Technetium replacing gallium in monoclinic Ga2O3 (charge +3, spin 1/2, on the Ga site with 4 O at a mean 1.84 Å, about Cs symmetry, nucleus: O with 1 Tc at 1.75 Å and 1 Ga at 2.18 Å, 1.75 Å from the atom with the most spin) was studied in r2SCAN on HSE06 geometries (remark: in a test radical the isotropic part was over 25% off the all-electron value), where its ¹⁷O Fermi contact term equals -6.51 MHz and its ¹⁷O anisotropic hfi parameter (A∥ − a)/2 equals -11.9 MHz.
Within LAK on r2SCAN geometries, an O atom (bonded to 3 Ga; 3.38 Å from the defect) at interstitial H (charge -1; as a hydroxyl; nearest metals Ga at 2.4 Å, Ga at 2.5 Å, In at 2.6 Å, Ga at 2.7 Å and In at 2.9 Å) in a-InGaZnO (In:Ga:Zn = 2:3:1) (remark: such values missed their lab check; a learned potential made the glass; it may ionize in a larger cell; metals trap two of the electrons, and in HSE06 such forms are almost never as stable as charge +1) is found to have a nuclear quadrupole coupling constant C_Q of ¹⁷O of 5.41 MHz.